Calculated properties

formula, system, method, remark, result
reaction Mo(PhEt)2* → Mo(PhEt)* + PhEt* on Mo(321) precovered with 7.8 H per nm², "1.67 nm² cell, PhEt: ethylbenzene", harmonic transition-state theory on RPBE//rev-vdW-DF2, "any barrier to entering the layer is left out; DFT didn't follow the whole path; may be too fast, as any rise to the separated fragments isn't counted", "log10 of the reactive sticking probability at 300 °C, assuming no blocking by the layer 0.0"
*CH3CH2I → *CH2CH2I + *H on Rh(111) predosed with chlorine to 6.0 atoms nm⁻², 1.01 nm² of surface per periodic cell, harmonic transition-state theory on rev-vdW-DF2, this method missed its lab check on clean surfaces' barriers; any barrier to entering the layer is left out, "log10 of the reactive sticking probability at 300 °C, assuming no blocking by the layer -5.1"
reaction Ru(Me-amd)2(CO)2* → Ru(CH3NC(CH3)NCH2)(Me-amd)(CO)2* + H* on Ru(10-15) precovered with 5.9 Si per nm², "1.69 nm² cell, Me-amd: N,N'-dimethylacetamidinate", harmonic transition-state theory on RPBE//rev-vdW-DF2, "may be too fast, as any rise to the separated fragments isn't counted", log10 of the reactive uptake coefficient per gas-surface collision at T = 300 °C -18.3
*Si2H6 → *SiH3SiH2 + *H on Ir(211) predosed with fluorine to 12.8 atoms nm⁻², 1.09 nm² of surface per periodic cell, harmonic transition-state theory on optB88-vdW//rev-vdW-DF2, "the same calculation in rev-vdW-DF2 missed its lab check on clean surfaces' barriers; the layer rearranges into a higher form than its reference, and a lower one may exist; the barrier may be too low, as DFT didn't follow the whole path; an earlier saddle may be higher", "log10 of the reactive sticking probability at 300 °C, assuming no blocking by the layer 0.0"